Simulation summary

Formula	Case	Theory	Remark	Result
CH3CO* dissociation into CH3* and CO* on O-precovered Rh(111) (11.9 O/nm²)	slab cell with a surface area of 1.01 nm²	RPBE//rev-vdW-DF2	not checked against measurements	reaction energy for separately adsorbed reactants and products -0.41 eV
the reaction SiH4* + F* → SiH3* + HF* on Si-terminated TaSi2(10-12) precovered with 15.7 F per nm²	1.53 nm² cell	optB88-vdW//rev-vdW-DF2	not checked against measurements; the surface itself rearranges; the layer rearranges into a lower form than its reference; an adsorbed state may be short-lived; it may split as it lands; the layer rearranges into a higher form than its reference, and a lower one may exist; the layer has a lower arrangement that the search missed; the search may have missed a lower arrangement of the layer; may include a further rebuilding of the surface	reaction energy for separately adsorbed reactants and products 1.67 eV
Al0.5Ga0.5N(0001) surface, elsewhere covered by H	reaction CH3* + H* → CH4(g) (recombinative desorption) at two neighbouring top atoms (Ga-CH3 and Ga-H), top layer 75% H-covered, surface cell of 1.02 nm²	HSE06-D3(BJ)//r²SCAN+rVV10	not checked against measurements; one random arrangement of the alloy	reaction energy to the separated products 2.28 eV; energy of reaction to the adsorbed products, without desorption 2.05 eV; energy change on desorption of the product molecule (adsorbed → gas) 0.22 eV
HCOOH* → CHOH* + O* on ethylbenzene-precovered Mo(321) (1.2 molecules/nm²)	1.67 nm² cell, PhEt: ethylbenzene	r²SCAN+rVV10//rev-vdW-DF2	not checked against measurements	reaction energy for separately adsorbed reactants and products -1.18 eV
reaction AlCpCl* → Al(Cp)* + Cl* on Al-terminated D023-ZrAl3(110)	-	optB88-vdW//rev-vdW-DF2	this method puts whole depositions too far uphill	reaction energy for separately adsorbed reactants and products 0.01 eV
HfH(NH2)Cl* → HfH(NH2)* + Cl* on Hf/N-terminated HfN(100)	-	optB88-vdW//rev-vdW-DF2	this method puts whole depositions too far uphill	reaction energy for separately adsorbed reactants and products 0.34 eV
the reaction SiH2I2* → SiH2I* + I* on Ni/Si-terminated NiSi(111) precovered with 2.6 PF3 per nm²	1.16 nm² cell	optB88-vdW//rev-vdW-DF2	not checked against measurements; it may split as it lands	reaction energy for separately adsorbed reactants and products -1.52 eV
NH2(a) → NH(a) + H(a) on the Al-terminated (100) face of NiAl	-	RPBE//rev-vdW-DF2	not checked against measurements	reaction energy for separately adsorbed reactants and products 0.42 eV
step Mo((CH3)3CN)2(NH3)* -> Mo((CH3)3CN)2(NH2)* + H* on the Mo/N-terminated β-Mo2N(001) slab	-	RPBE//rev-vdW-DF2	this method puts whole depositions too far uphill; the program warned about an electronic state	reaction energy for separately adsorbed reactants and products -0.44 eV
CH3CCH3(a) → CH3CCH2(a) + H(a) on the Al-terminated (10-11) face of Ni2Al3	-	optB88-vdW//rev-vdW-DF2	not checked against measurements	reaction energy for separately adsorbed reactants and products 0.06 eV
dissociation of adsorbed SiF2I into adsorbed SiF2 and I on Mo/Si-terminated tetragonal MoSi2(110)	-	rev-vdW-DF2	not checked against measurements	reaction energy for separately adsorbed reactants and products 0.16 eV
α-cristobalite SiO2(101) with 4.9 single silanols per nm²	reaction Ga-O-H* + SiH(NMe2)3 → Ga-O-SiH(NMe2)2* + HNMe2 (next cycle's ligand exchange; following O-H* + GaMe3 → O-GaMe2* + CH4 and then O-GaMe2* + H2O → O-GaMe(OH)* + CH4 and then O-GaMe(OH)* + H2O → O-Ga(OH)2* + CH4; the grafted Ga is bonded to one O and one OH of the surface), 1.63 nm² cell	rev-vdW-DF2//r²SCAN+rVV10	not checked against measurements; the by-product is still bonded; the starting surface has a lower form	relative energy of the adsorbed product state before desorption (separated reactants = 0) -0.92 eV
non-crystalline LaAlO3	reaction La-O + H2 → La-H + H-O of one molecule with one La-O bond, single 2.4 Å bond chosen for low ETS, 7 O around the attacked La, 1 Al and 2 La around the leaving O, whose other bonds make 102° and 125° with this one	PBE0-D3(BJ) on r²SCAN+rVV10 geometries	the same calculation in r2SCAN+rVV10 missed its lab check on reaction energies; a learned potential made the glass; other bonds change too; the search is unsure in glasses with a metal	reaction energy relative to the gas-phase molecule and the pristine glass (negative = exothermic) -0.03 eV
c-[CCH2CH2CHCHCHCH2CH]* + O* → c-[CCH2CH2CCHCH2CHCH]* + OH* on Ir(100)	-	r²SCAN+rVV10//rev-vdW-DF2	not checked against measurements	reaction energy for separately adsorbed reactants and products -0.57 eV
non-crystalline HfO2	reaction Hf-O + H2S → Hf-SH + H-O of one molecule with one Hf-O bond, single site chosen for a low-energy TS and product: bond length 2.08 Å, Hf under attack bound to 6 O, departing O bound to 3 Hf with angles of 106° and 147° to that bond	r²SCAN+rVV10	this method missed its lab check on reaction energies; a learned potential made the glass; other bonds change too; the search is unsure in glasses with a metal; the attacked bond doesn't fully break	reaction energy relative to the gas-phase molecule and the pristine glass (negative = exothermic) 0.03 eV
otherwise uncovered germanium (001) surface with 2×1 periodicity	reaction F* + H* → HF(g) (recombinative desorption) at facing atoms of two dimer rows (Ge-F and Ge-H), in-plane supercell area 2.56 nm²	RPBE//r²SCAN+rVV10	not checked against measurements	ΔE_rxn (separated products) 0.74 eV; pre-desorption reaction energy (to adsorbed products) 0.64 eV; energy needed to release the adsorbed product into the gas phase 0.10 eV